Simulation summary

- Mg-Ta co-doped wurtzite AlN with 33.3% Mg and 16.7% Ta on the cation sites, stress-free, one Al24Mg16Ta8N48 SQS, homogeneous ferroelectric reversal along the path through the layered-hexagonal nonpolar reference: PBEsol (remark: not checked against measurements) energy barrier to polarisation reversal, ΔEb 7.3 meV per formula unit, E_reversed − E_initial (dopants fixed in place) -15.0 meV per formula unit, ferroelectric polarization Ps along c, half of the total reversal 2P_s 107.7 μC/cm²
- reaction 23 TiAl(s) + AlH3(N(CH3)3)(g) → 12 TiAl2(s) + Ti2N(s) + 6 TiH2(s) + 3 TiC(s): r²SCAN+rVV10//rev-vdW-DF2 (remark: this method missed its lab check, putting depositions too far uphill) ΔE_elec of reaction -15.83 eV, free energy change of the reaction at 200 °C, 1 bar of each gas -14.61 eV, free energy change of the reaction at 300 °C, 1 bar of each gas -14.22 eV, free energy change of the reaction at 400 °C, 1 bar of each gas -13.84 eV
- AlH3(N(CH3)3) adsorbed on Al-terminated θ-CuAl2(001) precovered with 2.2 acac per nm², 1.83 nm² cell, acac: acetylacetonate: RPBE//rev-vdW-DF2 (remark: the same calculation in rev-vdW-DF2 missed its lab check on clean surfaces; the surface itself rearranges; the layer rearranges into a higher form than its reference, and a lower one may exist; the layer has a lower arrangement that the search missed; the clean surface's cell may differ in width) weakening of adsorption relative to the clean surface (positive if weaker) 1.53 eV
- cubic Cu [Fm-3m], O interstitial (O_{i}), minimum-energy position, CN = 6 (O–Cu), via dissociation of H2O into dissolved O and free H2: PBEsol on rescaled r²SCAN geometries (remark: the same calculation in r2SCAN missed its lab check on heats of solution) energy of solution ΔE_sol (ZPE not included) 2.88 eV, impurity solution energy after r2SCAN zero-point correction 2.66 eV
- gas-phase ligand exchange Ir(acac)(CO)2 + SiH3N(CH3)2 → Ir(N(CH3)2)(CO)2 + SiH3OC(CH3)(CHC(CH3)(O)), acac: acetylacetonate: ωB97M-V//ωB97X-D3(BJ) (remark: not checked against measurements) heat of reaction ΔH at 298 K 133.0 kJ mol⁻¹, free enthalpy of reaction ΔrG at 100 °C and 1 bar 128.6 kJ mol⁻¹, free enthalpy of reaction ΔrG at 200 °C and 1 bar 127.6 kJ mol⁻¹, free enthalpy of reaction ΔrG at 300 °C and 1 bar 126.6 kJ mol⁻¹, free enthalpy of reaction ΔrG at 400 °C and 1 bar 125.7 kJ mol⁻¹
- monoclinic ZrO2(-111), hydroxylated (4.5 bridging OH per nm²), tricarbonyl(trimethylenemethane)ruthenium adsorbed on a full inhibitor layer of bis(dimethylamino)dimethylsilane (bound by SiMe2(NMe2)2 + H* → SiC4H12N* + C2H7N; 2.3 per nm²), less one molecule per cell,, simulation cell cross-section 1.33 nm²: rev-vdW-DF2//r²SCAN+rVV10 (remark: not checked against measurements) adsorption energy for molecular (undissociated) adsorption, negative if favorable -0.79 eV
- interstitial oxygen in amorphous InGaZnO4, at a site where it rests at charge 0 as a peroxide ion, with O bonded to Ga at 1.98 Å, Zn at 2.23 Å, In at 2.25 Å, and O bonded to Ga at 1.97 Å, Zn at 2.43 Å, Fermi level at the conduction band minimum, against ½O2: HISS (remark: a learned potential made the glass; not checked against measurements, and a related check on crystals missed; a single hole may be bound too weakly; one site in one model) charged-state formation energy (q = -1) -0.51 eV
- 3C-SiC [F-43m], V_{C}-mediated N_{C} diffusion, path: the lowest for long-range travel, charge +2: r2SCAN (remark: the pair may not be bound; not checked against measurements) migration energy 4.51 eV
- surface step CH2NCH(ads) → CH2N(ads) + CH(ads) on CsCl-structured RuSi(110) with mixed Ru/Si termination: RPBE//rev-vdW-DF2 (remark: not checked against measurements) ΔE of reaction with adsorbates at infinite separation -0.15 eV
- hexagonal AlN [P6_3mc], threading screw dislocation (TSD), b = [0001], u = [0001], lowest-energy core of those found, periodic array of dipoles, d_core–core = 19 Å: HSE06 on r²SCAN geometries (remark: not checked against measurements) dislocation line energy (core + elastic) 4.371 eV/Å
- amorphous Ta2O5 with 4.7 OH/nm², inhibitor layer of pyridine (bound by pyridine → pyridine*), 1.27 nm² supercell, coverage of 0.8 molecules/nm²: transition-state theory on optB88-vdW//r²SCAN+rVV10 (remark: r2SCAN+rVV10 missed its lab check on layers' densities and losses; one patch of a glass that a learned potential made; the slab has a lower form) log10 of the first-order rate constant for molecular desorption in s⁻¹ at 150 °C -0.5, log10 of the first-order rate constant for molecular desorption in s⁻¹ at 250 °C 2.9, log10 of the first-order rate constant for molecular desorption in s⁻¹ at 350 °C 5.1, log10 of the first-order rate constant for molecular desorption in s⁻¹ at 450 °C 6.7
- GaN in the NaCl (B1) structure containing 33.3% zinc and 16.7% niobium on the metal sites, fully relaxed Ga24Zn16Nb8N48 supercell, one special quasi-random structure: PBEsol (remark: not checked against measurements) unit-cell edge length a 4.305 Å
- Si36N22C28H54 model of a-SiCN:H at 39 at% H, reaction Si-C + NH3 → Si-NH2 + H-C of one molecule with one Si-C bond, Si–C scission at a site chosen as representative, 1.85 Å bond, target Si bound to 1 H, 1 N and 2 C, leaving-group C to 1 H and 3 Si at 106°, 110° and 116° to the cleaved bond: r²SCAN on r²SCAN+rVV10 geometries (remark: the same calculation in r2SCAN+rVV10 missed its lab check on reaction energies; the glass is a bond-switching model) reaction energy ΔE referenced to the isolated molecule and the bare glass, negative if favorable 1.33 eV
- gas-phase electron-impact dissociative ionization e + Ru(CO)4(N2) → Ru(CO)4⁺ + N2 + 2e: B2GP-PLYP-D3(BJ)//ωB97X-D3(BJ) (remark: not checked against measurements) 0 K thermochemical limit for the reaction 8.15 eV
- bixbyite In2O3 [Ia-3], Zn on In's site next to a vacancy of In, charge -1, spin 1/2, on the In site with 6 O at a mean 2.18 Å and the In site with 6 O at a mean 2.19 Å, about C1 symmetry, nucleus: In with 6 O at 2.14 to 2.35 Å, 3.21 Å from the atom with the most spin: HSE06 (remark: the isotropic part lacks core polarization) A(¹¹⁵In) principal value (smallest in magnitude) -35.5 MHz, intermediate-magnitude principal value of the ¹¹⁵In hyperfine tensor -36.8 MHz, largest-magnitude principal value of the ¹¹⁵In hyperfine tensor -38.1 MHz
- an extra O atom in amorphous Ir45Ta55, mean over cells, without zero-point energy: RPBE on rescaled r²SCAN geometries (remark: not checked against measurements; for H in metallic glasses such barriers are mostly above the measured ones; a learned potential made the glass) Ea,perm (per atom, vs. triplet O2 gas) -1.01 eV
- Si-terminated ZrSi2(021) slab with Al substituted at one Si site 5.3 Å below the surface, axes c < a < b: rev-vdW-DF2 vertical position of Al above the clean surface's outermost atoms -5.29 Å, Al displacement from the ideal lattice site 0.02 Å, shortest Al–Si distance 2.62 Å, shortest Al–Zr distance 2.86 Å, Bader effective charge of Al 0.80 e, maximum host-atom displacement 0.08 Å
- silicon-rich hydrogenated amorphous silicon nitride (SiN:H) with 13% H (modelled as Si52N56H16), reaction Si-N + HF → Si-F + H-N of one molecule with one Si-N bond, at one 1.71 Å bond picked as typical, with the attacked Si bonded to 1 H and 3 N, and the leaving N to 3 Si at angles of 115° and 118° to the bond: r²SCAN+rVV10 (remark: the glass is a bond-switching model; the attacked bond doesn't fully break) ZPE(products) − ZPE(free reactant molecule) − ZPE(empty glass) 0.13 eV
- CH3I on Ru(0001): detailed balance with unit sticking on optB88-vdW//rev-vdW-DF2 (remark: the same calculation in rev-vdW-DF2 missed its lab check on binding energies) base-10 logarithm of the desorption rate constant in s⁻¹ at 200 °C 2.4, base-10 logarithm of the desorption rate constant in s⁻¹ at 300 °C 4.6, base-10 logarithm of the desorption rate constant in s⁻¹ at 400 °C 6.0
- gas-phase reaction GeF4(OH2) → GeF4 + H2O: a collision-limit estimate on PBE0-D3(BJ) (remark: not checked against measurements; at the collision or kT/h limit) upper bound on log10(k∞/s⁻¹) at 200 °C 13.0, upper bound on log10(k∞/s⁻¹) at 300 °C 13.1
- gaseous ZrCpBr3⁺, doublet, cation of: tribromo(cyclopentadienyl)zirconium: ωB97X-D3(BJ) min ∠(Br–Zr–Cp) 99 °, largest Br–Zr–Cp(centroid) angle 114 °
- orthorhombic Pca2₁ HfO2 with Zr on 50% of cation sites, the dopants ordered in consecutive neighbouring cation planes perpendicular to the polar phase's a axis, σ = 0, Hf16Zr16O64 simulation cell, monodomain, direction 1 = longest axis, direction 3 = +P defined from the fluorite structure: HSE06 (remark: not checked against measurements) e33 -1.36 C m⁻², e31 -1.92 C m⁻², e32 -1.60 C m⁻², e15 -0.31 C m⁻², e24 0.59 C m⁻²
- pristine Mo(110), reaction Ru(EtCp)2 → C14H17Ru* + H* (by C-H scission; Ru(EtCp)2 = bis(ethylcyclopentadienyl)ruthenium) at a full inhibitor layer of acetylacetone (enol) (bound by Hacac → C5H7O2* + ½ H2; 3.3 per nm²), 1.54 nm² supercell, gas pressure 10 Pa: transition-state theory on rev-vdW-DF2//r²SCAN+rVV10 (remark: not checked against measurements; assumes that the H is carried off; with estimated vibrations) log10 of net reaction events per site per second at 150 °C, disregarding competing reactions -23.9, log10 of net reaction events per site per second at 250 °C, disregarding competing reactions -19.6, log10 of net reaction events per site per second at 350 °C, disregarding competing reactions -16.7
- CoSi(100) slab with one Ti atom substituted at the Co site 0.1 Å below its Co/Si-terminated surface: rev-vdW-DF2 (remark: this method missed its lab check on pure metals; the clean slab may be magnetic) E_f(Ti_Co) vs. solid Ti and FM bulk Co 0.37 eV
- MoF3_ads → MoF2_ads + F_ads on silicon-terminated Mo3Si(110): r²SCAN+rVV10//rev-vdW-DF2 (remark: the same calculation in rev-vdW-DF2 missed its lab check; further bonds break past the saddle) forward activation barrier from the adsorbed reactant 0.09 eV
- the aqueous cleavage of the Si-Br bond of SiH3-Br by HF2⁻, 3 further explicit waters, etchant at 1 mol/L, associative path: DLPNO-CCSD(T)/CBS//B3LYP-D4 plus ωB97M-V/SMD solvation (remark: this method missed its lab check) G_rel of the reactant complex (RC) at 25 °C, with the infinitely separated reactants set to zero 30.5 kJ mol⁻¹, G_rel of the intermediate (adduct, 25 °C, separated reactants as reference) -22.9 kJ mol⁻¹, relative free energy of the product complex (PC) at 25 °C, with the sum of the isolated reactants set to zero -47.5 kJ mol⁻¹
- wurtzite ZnO [P6_3mc], vacancy-F pair (V_{O}–F_{O}), q = +1: r2SCAN (remark: such values missed their lab check, which had only other elements) initial-state ΔBE(Zn 2p) vs. defect-free crystal (single atom at r = 1.2 Å from defect center) 1.96 eV, initial-state ΔBE(Zn 2p) vs. defect-free crystal (single atom at r = 2.3 Å from defect center) 0.91 eV, initial-state Zn 2p core-level binding-energy shift relative to the perfect crystal, averaged over 2 atoms 2.4 Å from the defect center 1.40 eV, average initial-state Zn 2p core-level shift (CLS, binding-energy scale) from pristine bulk for 2 atoms in the shell 3.3 Å from the defect center, lower in value of the shell's 2 environments 0.85 eV, initial-state Zn 2p core-level binding energy shift relative to the pristine crystal for an atom 3.3 Å from the defect center (higher value of 2 inequivalent site types at that distance) 1.39 eV
- the gas-phase dissociative ionization e⁻ + InMe2(NiPr2) → InMe2 + NiPr2⁺ (rearranged) + 2 e⁻: ωB97M-V//ωB97X-D3(BJ) (remark: not checked against measurements) 0 K thermochemical limit for the reaction 7.78 eV
- amorphous indium gallium oxide with an atomic In:Ga ratio of 2:1, In atom (bonded to 5 O at 2.08 to 2.33 Å), non-defective cell, melt-quench realization 1: r2SCAN (remark: such values missed their lab check, which had only other elements; a learned potential made the glass) ¹¹⁵In C_Q -219 MHz, EFG asymmetry parameter η 0.54
- H-covered Ge(001)-2×1, reaction H* + H* → H2(g) (recombinative desorption; both atoms leave one Ge atom) with both atoms from the first of two neighbouring top atoms that aren't dimerised (GeH-H and GeH-H), periodic surface cell, 2.56 nm²: HSE06-D3(BJ)//r²SCAN+rVV10 (remark: not checked against measurements) energy of reaction to the separated products 0.95 eV, ΔE(ads. products), pre-desorption reaction energy 1.00 eV
- the reaction CHCHCHC(CH)CHC* → CCHCHC(CH)CHC* + H* on Rh(111): RPBE//rev-vdW-DF2 (remark: not checked against measurements) ΔE of reaction with adsorbates at infinite separation -0.10 eV
- amorphous MoO3 with 4.1 OH per nm² (a model of molybdenum's native oxide) versus amorphous SiO2 with 4.1 OH per nm², initial uptake of dichlorobis(cyclopentadienyl)hafnium with no inhibitor, precursor at 10 Pa: transition-state theory on optB88-vdW//r²SCAN+rVV10 (no better than guessing on published processes) (remark: r2SCAN+rVV10 missed its lab check on sticking probabilities; first steps on ideal surfaces, not a film's selectivity; one patch of a glass that a learned potential made; the reference surface relaxed to a lower form; the slab has a lower form; this approach missed its lab check on selectivity; uptake on SiO2 may be too low; uptake on oxidised Mo is rough) log10 of the uptake rate on oxidised Mo over that on SiO2 at 250 °C 2.2, log10 of the uptake rate on oxidised Mo over that on SiO2 at 350 °C 3.0